First-principles data

1. BaPdSeS (P21/m): r²SCAN ΔHf -1.4 eV/atom
2. MgBrAt (C2/m, No. 12), free-standing 2D crystal, 1L nanosheet: PET-MAD-S 1.6+D3(BJ) (machine-learned potential) ΔHf -1.4 eV/atom
3. Cs2TaBr4I2 (I4/mmm, No. 139): PET-MAD-S 1.6 (machine-learned potential) ΔHf -1.5 eV/atom
4. Ta2NbVO10 (P-4m2): TPSS ΔHf -2.6 eV/atom